Q: What does LAK on r²SCAN geometries give for a hydroxyl's H at interstitial H (charge -1; with two electrons trapped on metals) in amorphous 5:1:6 indium-gallium-zinc oxide (remark: such values missed their lab check, which had only other elements; a learned potential made the glass; most sites may ionize in a larger cell; some sites aren't minima in HSE06; most sites include a lasting rearrangement of the glass; most sites are probably less stable than at charge +1)?
A: The arithmetic mean of the ²H C_Q magnitudes at 31 sites is 0.245 MHz, the smallest ²H NMR quadrupolar coupling magnitude C_Q in a set of 31 sites is 0.149 MHz, the ²H quadrupole coupling e²qQ/h (C_Q), largest magnitude among 31 sites is 0.296 MHz, the site-to-site variation in the absolute ²H quadrupole coupling constant C_Q (1σ, 31 sites) is 0.042 MHz, the site-averaged ²H NMR quadrupolar coupling magnitude C_Q (6 sites whose oxygen is bonded to 2 indium and 1 zinc neighbours) is 0.234 MHz and the size of the quadrupole coupling C_Q of ²H (mean over the 4 sites where its O is bonded to 1 In, 1 Ga and 1 Zn) is 0.258 MHz.